Calculated properties

r²SCAN run on Cd2ZnS2Se (space group I-4m2), (100) surface, 6.1 Å film finished: ionization energy = 5.83 eV
GGA-PBEsol run on Al6Te2SSe3, Sb substituting for Se (site 2 of 2) in a sheet, 1 in 9 (remark: doubtful) finished: ionization energy = 5.27 eV
r²SCAN run on Li2O (space group Fm-3m), (111) surface, 7.9 Å film finished: ionization energy = 4.13 eV
revPBE+D3(BJ) run on RbBSe3(010) slab (space group P2_1/c), 18.4-Å-thick slab finished: ionization energy = 3.63 eV